three-reactant thermal ALD of iridium on the Ir(111) facet, with an IrH(PF3)4 dose, then an O2 dose, then a CH3OH dose, doses: 10 Pa for 2 s then 100 Pa for 10 s then 100 Pa for 10 s, with 5 s purges; a mean-field microkinetic model on optB88-vdW//rev-vdW-DF2 (worse than guessing on published processes) (remark: this model missed its lab check; etching; that may be false, as this functional puts deposition too far uphill; the outcome rests on a by-product's vapour pressure, which is very unsure; etching may be this functional's error); net Ir growth per cycle (400 °C): -2.1 atoms/nm²